With MACE-MPA-0 (machine-learned potential), we obtain for AlInSc2O6 [Cm] an atomic volume of 12 Å³/atom.
With DFT-PBE, we obtain for Ca3Cu2O4Cl2 [I4/mmm, tetragonal] (remark: doubtful) a density of states N(E) averaged over approximately E_F ± 0.4 eV of 0.146 states/eV per atom.
With MACE-MPA-0 (machine-learned potential), we obtain for NbSi6C7 [R3m, rhombohedral] a Voigt–Reuss–Hill shear modulus of 127.5 GPa, an aggregate Young's modulus Y (VRH) of 316.7 GPa, an elastic tensor component C11 of 402.8 GPa, an elastic tensor component C12 of 112.6 GPa, an elastic tensor component C13 of 92.85 GPa and an elastic tensor component C33 of 436.6 GPa.
With DFT (r2SCAN), we obtain for ordered In0.5Ga0.5P(11-20) [P3m1, trigonal] (t_film = 4.0 Å) (remark: doubtful: it includes the strain energy of another functional's geometry) a surface energy per unit area of 0.6 J/m2.